Computed values

Ir₂Co (0 0 1) in C2/m, 12.0 Å slab / DFT (PBEsol) / density of states within about 0.2 eV of the Fermi energy 1.349 states/eV per atom / spin polarization near the Fermi level -2.98 % / maximum site-projected spin moment 1.549 μ_B
SrMnGe (1 0 0) in P4/nmm, 4.0 Å slab / HSE12 / density of states within about 0.2 eV of the Fermi energy 0.255 states/eV per atom / spin polarization near the Fermi level 12.11 % / maximum site-projected spin moment 4.140 μ_B
Y₃C₂ (112̄0) in R3̄m, 7.2 Å slab / r2SCAN+SOC / density of states within about 0.2 eV of the Fermi energy 0.341 states/eV per atom
W₆Ag (0 0 1) in C2/m, 10.5 Å slab / hybrid DFT (HSE06) / density of states within about 0.2 eV of the Fermi energy 0.627 states/eV per atom
V₁₁Cr (0 1 0) in Cmmm, 18.8 Å slab / DFT-LDA / density of states within about 0.2 eV of the Fermi energy 1.626 states/eV per atom
Ta4Mn in I4/m, (101) surface, 8.6 Å film / DFT (PBEsol) / density of states within about 0.2 eV of the Fermi energy 0.986 states/eV per atom
Mg₂La₃In in P4/mmm / HISS / density of states within about 0.2 eV of the Fermi energy 0.957 states/eV per atom
Ni₃Sn in I4/mmm / hybrid DFT (HSE06) / density of states within about 0.2 eV of the Fermi energy 0.353 states/eV per atom / average band velocity magnitude at EF 7.089 10⁵ m/s
Ta₃WMo₂ (1 0 0) in Cmmm, 11.5 Å slab / r2SCAN+SOC / density of states within about 0.2 eV of the Fermi energy 0.747 states/eV per atom
Ca2NiCuSn4 in Amm2, (010) surface, 6.5 Å film / DFT (PBEsol) / density of states within about 0.2 eV of the Fermi energy 0.591 states/eV per atom
InAu₂Sb (112̄0) in R3̄m, 8.3 Å slab / DFT (PBEsol) / density of states within about 0.2 eV of the Fermi energy 0.440 states/eV per atom
ZrAuGa in P63mc / hybrid DFT (HSE06) / density of states within about 0.2 eV of the Fermi energy 0.236 states/eV per atom